{"formula": "BiBO3", "sg": "R-3c", "xc": "r2SCAN shifted to the HSE06 gap + SOC", "refractive index perpendicular to the c axis at 589 nm": 2.29, "RI at 589 nm (along c)": 2.23}
{"formula": "CsRbTlBr3", "sg": "P21/m", "xc": "r2SCAN+rVV10 shifted to the HSE06 gap", "nb(589 nm)": 1.80, "principal refractive index at 589 nm (37° from a)": 1.83, "n (λ = 589 nm, E at 24° to c)": 1.85}
{"formula": "LiTlHgF6", "sg": "P-31c", "xc": "r2SCAN shifted to the HSE06 gap", "refractive index perpendicular to the c axis at 589 nm": 1.68, "RI at 589 nm (along c)": 1.65}
{"formula": "SrPb2NpO6", "sg": "R3", "xc": "r2SCAN shifted to the HSE06 gap", "refractive index perpendicular to the c axis at 589 nm": 2.31, "RI at 589 nm (along c)": 2.26}
{"formula": "BiMgSe2I", "sg": "C2/m", "xc": "r2SCAN shifted to the HSE06 gap + SOC", "n (λ = 589 nm, E at 38° to c)": 3.25, "principal refractive index at 589 nm (40° from a)": 3.65, "nb(589 nm)": 3.87}
{"formula": "TlCuHgS2", "sg": "P2/c", "xc": "r2SCAN+rVV10 shifted to the HSE06 gap", "nb(589 nm)": 3.16, "n (λ = 589 nm, E at 51° to c)": 3.23, "principal refractive index at 589 nm (36° from a)": 4.94}
{"formula": "Co3V(PO4)4", "sg": "Pm", "xc": "r2SCAN+U shifted to the HSE06 gap", "principal refractive index at 589 nm (37° from a)": 2.16, "nb(589 nm)": 2.23, "n (λ = 589 nm, E at 38° to c)": 2.34}
{"formula": "Ba2CaSb2", "sg": "Ibam", "xc": "r2SCAN+rVV10 shifted to the HSE06 gap", "RI at 589 nm (along a)": 3.69, "nb(589 nm)": 3.27, "RI at 589 nm (along c)": 3.41}
{"formula": "SrPbCdO4", "sg": "P2/m", "xc": "r2SCAN shifted to the HSE06 gap", "principal refractive index at 589 nm (11° from a)": 2.27, "nb(589 nm)": 2.27, "n (λ = 589 nm, E at 10° to c)": 2.32}
{"formula": "Cs3GeS3", "sg": "C2/m", "xc": "r2SCAN+rVV10 shifted to the HSE06 gap", "principal refractive index at 589 nm (27° from a)": 2.08, "nb(589 nm)": 2.09, "n (λ = 589 nm, E at 52° to c)": 2.11}
{"formula": "MgCrF4", "sg": "C2/c", "xc": "r2SCAN+U shifted to the HSE06 gap", "principal refractive index at 589 nm (53° from a)": 1.46, "nb(589 nm)": 1.47, "n (λ = 589 nm, E at 31° to c)": 1.48}
{"formula": "LaCuSe2", "sg": "P2/m", "xc": "r2SCAN+rVV10 shifted to the HSE06 gap", "589 nm index of refraction with vibration direction nearly normal to (001)": 3.17, "nb(589 nm)": 3.34, "principal refractive index at 589 nm (8° from a)": 3.49}